Simulation summary

compound; space group; theory; result
Li4AuInSn2; R-3m; PBE+D3(BJ); calculated electronic band gap 0.0 eV
L12 Pt3Ni; -; PBEsol; bulk elastic modulus 271 GPa